DFT results

Formula, System, Functional, Remark, Result
Ti_S in free-standing monolayer 2H-MoS2, -, DFT-HSE06, such values missed their lab check, (1+/0) charge transition level above the VBM 0.51 eV; donor ionization energy (1+/0) 1.71 eV; ε(+1/0) vs. vacuum -5.87 eV; acceptor ionization energy (0/1-) 2.10 eV; (0/1-) charge transition level below the CBM 0.12 eV; ε(0/-1) vs. vacuum -4.28 eV
cubic diamond (C), "molybdenum on a lattice site (MoC), net spin 0 μB at charge +2 and 1 μB at charge +1", DFT-HSE06, -, (2+/1+) charge transition level above the VBM 0.12 eV; (2+/1+) charge transition level below the CBM 5.17 eV